First-principles data

formula & symmetry & method & bulk modulus B0 [GPa] & experimental value \\
\hline
tetragonal TaPd & P4/nmm & DFT-r2SCAN & 221 & - \\
monoclinic Sr2LaHfO6 & C2/m & DFT-PBEsol & 112 & - \\
tetragonal TiIrAg2 & P4/mmm & DFT-PBEsol & 178 & - \\
cubic Nb2CrRu & Fm-3m & DFT-r2SCAN & 240 & - \\
rhombohedral ordered Mg0.4Hg0.2Zn0.4O & R3m & MACE-MPA-0 (machine-learned potential) & 105 & - \\
trigonal Cs2LiRhF6 & P-3m1 & DFT-PBEsol & 25 & - \\
orthorhombic BeZn2S3 & Imm2 & DFT-PBEsol & 84 & - \\
orthorhombic Ba2PbV6O18 & C222 & HISS & 57 & - \\
triclinic NaCuHgHfSSe3 & P1 & DFT-PBEsol & 43 & - \\
cubic SrCaMgGa & F-43m & DFT-PBEsol & 30 & - \\
tetragonal TiCu3In2 & P4/mmm & DFT-PBEsol & 113 & - \\
orthorhombic Ca2Zn4B4ON & Cmmm & DFT-PBEsol & 119 & - \\
rhombohedral ordered AlP0.6As0.2Sb0.2 & R3m & PET-OMat-S (machine-learned potential) & 69 & - \\
orthorhombic NbRuNiCu & Pmmm & MACE-MPA-0 (machine-learned potential) & 233 & - \\
LiTiRhGe & F-43m & PET-OMAD-S (machine-learned potential) & 145 & - \\
hexagonal calcia & P63/mmc & DFT-r2SCAN & 94 & CaO (Fm-3m): bulk modulus 112 GPa (piston displacement) \\
rhombohedral HfNbBN & R3m & MACE-MPA-0 (machine-learned potential) & 227 & - \\
cubic TaAgCu4 & F-43m & DFT-PBEsol & 186 & - \\
tetragonal ordered SrMg0.5Zn0.5 & P4/mmm & DFT-HSE06 & 21 & - \\
cubic ordered Si0.75Ge0.25C & P-43m & PET-OMAD-S (machine-learned potential) & 204 & - \\
tetragonal Hf2NbInC & P4/mmm & DFT-PBEsol & 166 & - \\
NbMoPt4 & Pmmm & DFT-PBEsol & 289 & - \\
tetragonal YTeI & P4/nmm & PET-OMat-S+D3(BJ) (machine-learned potential) & 50 & - \\
rhombohedral BaYbB2O6 & R-3 & DFT-r2SCAN & 79 & - \\